monoclinic Ba2YCu5S6 (C2/m, no. 12) by r2SCAN => mean electron effective mass 0.74 electron masses